Within r²SCAN, hexagonal YZn$_{5}$ (P6/mmm) is found to have a formation energy from the elements of -0.35 eV per atom.
the (20$\bar{3}$) monoclinic CaLa$_{8}$Ir$_{4}$ surface (C2/m) was studied in r²SCAN (remark: perhaps lowered by a distortion), where its γ$_{surf}$ equals 0.59 J/m2.
The (100) surface of ε1-Cu3Ge (Pmmn) (slab: large) was studied in BEEF-vdW, on RPBE's structures, where its energy of adsorption E$_{ad}$ of sulfur at the BEEF-vdW level equals -0.92 eV.
Within r2SCAN, initial state alone, Cu2CdGeSe4 (Pmn21) (element: Cu) is found to have an average Cu 2p3/2 binding energy in the initial-state approximation of 931.38 eV and an initial-state ΔE$_{B}$ of Cu 2p3/2 (max − min over sites) of 0.00 eV.